DFT results

| formula | system | theory | remark | result |
|---|---|---|---|---|
| the reaction Mo(N(CH3)2)4* → Mo(CH3NCH2)(N(CH3)2)3* + H* on Mo(110) precovered with 3.4 N(CH3)2 per nm² | 1.75 nm² cell | harmonic transition-state theory on rev-vdW-DF2 | this method missed its lab check on clean surfaces' barriers; the barrier may be too low, as DFT didn't follow the whole path; may be too fast, as any rise to the separated fragments isn't counted | lg(k_fwd/s⁻¹) at 200 °C 11.9; lg(k_fwd/s⁻¹) at 300 °C 12.2; lg(k_fwd/s⁻¹) at 400 °C 12.3; log10 of the reactive sticking probability at 300 °C, assuming no blocking by the layer -4.1 |
| gaseous SeH(SMe) | - | PBE0-D3(BJ) | - | d(Se-H), centre to ligand 1.474 Å; d(Se-S), centre to ligand 2.180 Å; q(Se) of the central atom, IAO -0.04 e; Bader charge of the central Se atom 0.19 e |
| amorphous In-Ga-Zn-O (In:Ga:Zn = 3:1:2) | O atom (neighbours Ga at 1.90 Å (which has 4 O), Zn at 2.04 Å (3 O), In at 2.17 Å (6 O), In at 2.49 Å (6 O); 3.14 Å from the defect) at an O vacancy (charge +1; the missing O was bonded to 1 In, 1 Ga and 2 Zn; nearest metals Zn at 2.1 Å, Zn at 2.1 Å, In at 2.5 Å, Ga at 2.9 Å and Ga at 3.2 Å) | LAK on r2SCAN geometries | a learned potential made the glass; it may ionize in a larger cell; this form is never the stable one in HSE06 | s-like net spin within the atom's PAW radius 0.007 electrons; p component of the local spin magnetization in the PAW sphere 0.032 electrons |
| Sr-doped ferroelectric HfO2 (Pca21, 6.25% cation substitution, 3.12% of O sites vacant for charge compensation) with dopants filling adjacent (001) cation planes one after another | stress-free, Hf30Sr2O62 cell | r2SCAN+rVV10 | - | average dynamical charge of Sr, Born (transverse) 2.62 e; average dynamical charge of Hf, Born (transverse) 5.16 e; average dynamical charge of O, Born (transverse) -2.58 e |
| zincite (zinc oxide) | gold substitutional on zinc, with the pure elements as reservoirs | hybrid DFT (HSE06) | not checked against measurements | defect formation energy with E_F halfway between the VBM and CBM 5.46 eV; ground-state defect charge for E_F − E_V = E_g/2 0.00 e; formation energy in the +1 charge state with the Fermi level at the valence band maximum 4.86 eV; formation energy in the 0 charge state with the Fermi level at the valence band maximum 5.46 eV; formation energy in the -1 charge state with the Fermi level at the valence band maximum 7.00 eV |
| O–Y pair (neutral atoms, isolated) | lowest electronic state found, spin-unrestricted | scalar-relativistic r2SCAN | - | number of unpaired electrons (n_α − n_β) at r = 0.15 Å 1; number of unpaired electrons (n_α − n_β) at r = 0.2 Å 1; number of unpaired electrons (n_α − n_β) at r = 0.25 Å 3; number of unpaired electrons (n_α − n_β) at r = 0.3 Å 3; number of unpaired electrons (n_α − n_β) at r = 0.35 Å 3; number of unpaired electrons (n_α − n_β) at r = 0.4 Å 3 |
| m-zirconia | nitrogen substitutional on oxygen, charge +2, spin 1/2, on the O site with 3 Zr at a mean 2.09 Å, about C1 symmetry, nucleus: Zr with 7 O at 2.03 to 2.29 Å, 3.12 Å from the atom with the most spin | DD-PBE0 on HSE06 geometries | - | quadrupolar coupling constant of ⁹¹Zr -34.0 MHz; Voronoi spin population of the atom 0.011 electrons |
| freestanding (-111)-oriented monoclinic HfO2 (P21/c) thin film with a thickness of 5 cation layers | with 4 × (O added as a peroxide) on each face per 44 Å² cell | one-shot HSE06 on r2SCAN+rVV10 orbitals and geometries | not checked against measurements; the k-mesh can miss a band edge | average bulk-based EA of the two surfaces 3.94 eV |